DFT results

Calculations on BaPdSiSr in R3m with DFT (PBEsol) yield a volume of 34.0 Å³/atom. With SevenNet-l3i5 (machine-learned potential), we obtain for InSTi2 in R3m a stiffness matrix element C44 of 29.05 GPa, a VRH Poisson's ratio of 0.334, a longitudinal acoustic velocity (polycrystalline average) of 4.695 km s⁻¹, a transverse sound velocity v_t of the polycrystalline aggregate of 2.347 km s⁻¹ and a Debye temperature (elastic) of 300.7 K.